Calculated properties

We ran DFT-r2SCAN on Mg₂MoPd₉ (#123) and found that its nearest neighbours (Mo–Pd) is 2.72 Å, its nearest neighbours (Pd–Pd) is 2.72 Å and its nearest neighbours (Mg–Pd) is 2.75 Å.
When HfTi₆In (#38) is calculated with DFT-r2SCAN, the nearest neighbours (Ti–Ti) is 2.79 Å, the nearest neighbours (Hf–Ti) is 2.92 Å and the nearest neighbours (Ti–In) is 2.95 Å.
We ran DFT-r2SCAN on La₂IrGa₇ (#115) and found that its nearest neighbours (Ga–Ga) is 2.53 Å, its nearest neighbours (Ir–Ga) is 2.53 Å and its nearest neighbours (La–Ga) is 3.30 Å.
When Ni₁₅GaGe₄ (#123) is calculated with DFT-r2SCAN, the nearest neighbours (Ni–Ge) is 2.48 Å, the nearest neighbours (Ni–Ni) is 2.49 Å and the nearest neighbours (Ni–Ga) is 2.50 Å.
When LiAmTiO₄ (#129) is calculated with DFT-r2SCAN, the nearest neighbours (Ti–O) is 1.78 Å, the nearest neighbours (Li–O) is 2.00 Å and the nearest neighbours (Am–O) is 2.31 Å.
We ran DFT-r2SCAN on K₃Sn(HF₂)F₆ (#15) and found that its nearest neighbours (H–F) is 1.13 Å, its nearest neighbours (Sn–F) is 1.97 Å and its nearest neighbours (K–F) is 2.60 Å.
We ran DFT-r2SCAN on UZr₄N₅ (#87) and found that its nearest neighbours (Zr–N) is 2.28 Å and its nearest neighbours (U–N) is 2.30 Å.
When CaMnBr₄ (#12) is calculated with r2SCAN+U+rVV10, the nearest neighbours (Mn–Br) is 2.70 Å and the nearest neighbours (Ca–Br) is 2.86 Å.
We ran DFT-r2SCAN on ScTi2PtN (I4/mcm) and found that its nearest neighbours (Ti–N) is 2.09 Å, its nearest neighbours (Sc–N) is 2.20 Å and its nearest neighbours (Ti–Pt) is 2.67 Å.
When K3RuCl2F6 (P-3m1) is calculated with DFT-r2SCAN, the nearest neighbours (Ru–F) is 1.87 Å, the nearest neighbours (K–F) is 2.95 Å and the nearest neighbours (K–Cl) is 3.10 Å.
We ran DFT-r2SCAN on YNiBC (#129) and found that its nearest neighbours (B–C) is 1.49 Å, its nearest neighbours (Ni–B) is 2.09 Å and its nearest neighbours (Y–C) is 2.44 Å.
When Cs₂KPd₃F₁₂ (#5) is calculated with DFT-r2SCAN, the nearest neighbours (Pd–F) is 1.91 Å, the nearest neighbours (K–F) is 2.70 Å and the nearest neighbours (Cs–F) is 2.85 Å.
We ran DFT-r2SCAN on CaYAl (#194) and found that its nearest neighbours (Y–Al) is 3.06 Å and its nearest neighbours (Ca–Ca) is 3.38 Å.
We ran DFT-r2SCAN on Sc6Ag2Al (Immm) and found that its nearest neighbours (Ag–Ag) is 2.64 Å, its nearest neighbours (Sc–Ag) is 2.69 Å and its nearest neighbours (Sc–Al) is 2.94 Å.
When BaTi₂As₂ (#139) is calculated with DFT-r2SCAN, the nearest neighbours (Ti–As) is 2.57 Å and the nearest neighbours (Ba–As) is 3.50 Å.
When Zn(O₂)Cl₂ (#2) is calculated with r2SCAN+rVV10, the nearest neighbours (O–O) is 1.21 Å and the nearest neighbours (Zn–Cl) is 2.45 Å.
When VPd₄Au (#47) is calculated with DFT-r2SCAN, the nearest neighbours (Pd–Pd) is 2.63 Å, the nearest neighbours (V–Pd) is 2.67 Å and the nearest neighbours (Au–Au) is 2.79 Å.
When La₂RuPt (#123) is calculated with DFT-r2SCAN, the nearest neighbours (La–Ru) is 3.09 Å and the nearest neighbours (La–Pt) is 3.15 Å.
When Pr₂Nd₂NCl₅ (#12) is calculated with r2SCAN+rVV10, the nearest neighbours (Pr–N) is 2.47 Å, the nearest neighbours (Nd–N) is 2.53 Å and the nearest neighbours (Nd–Cl) is 2.81 Å.
When ScRhAs (#189) is calculated with DFT-r2SCAN, the nearest neighbours (Rh–As) is 2.53 Å and the nearest neighbours (Sc–As) is 2.77 Å.
We ran DFT-r2SCAN on Zr₂Ru₅GeSi₂ (#127) and found that its nearest neighbours (Ru–Si) is 2.34 Å, its nearest neighbours (Ru–Ge) is 2.62 Å and its nearest neighbours (Zr–Si) is 2.74 Å.
When Cs2TaI6 (Fm-3m) is calculated with r2SCAN+rVV10, the nearest neighbours (Ta–I) is 2.80 Å and the nearest neighbours (Cs–I) is 4.06 Å.
We ran DFT-r2SCAN on Zr₆Al₇ (#166) and found that its nearest neighbours (Zr–Zr) is 2.63 Å, its nearest neighbours (Al–Al) is 2.65 Å and its nearest neighbours (Zr–Al) is 3.01 Å.
We ran DFT-r2SCAN on La₂CuGe₃ (#187) and found that its nearest neighbours (Cu–Ge) is 2.49 Å, its nearest neighbours (Ge–Ge) is 2.49 Å and its nearest neighbours (La–Ge) is 3.23 Å.